DFT results

[DFT (r2SCAN)] orthorhombic C4 Ti3 V1 (Cmmm, #65) (remark: 100% if the elements aren't told apart): proportion of the equilibrium particle surface occupied by the dominant facet type = 67.7 %
[DFT (r2SCAN)] Co7Ga3 (C2/m) (remark: 74% if the elements aren't told apart): proportion of the equilibrium particle surface occupied by the dominant facet type = 27 %